DFT results

Task: estimate the DFT-r2SCAN result for an In atom (bonded to 5 O; 3.81 Å from the defect) at interstitial H (charge +1; as a hydroxyl; nearest metals Zn at 2.4 Å, Zn at 2.6 Å, In at 2.7 Å, Ga at 3.0 Å and In at 3.0 Å) in amorphous InGaZnO4 generated with a cooling rate of 270 K/ps (remark: such values missed their lab check, which had only other elements; a learned potential made the glass; includes a lasting rearrangement of the glass).
Answer: ¹¹⁵In quadrupolar coupling constant C_Q 328 MHz and quadrupolar asymmetry 0.26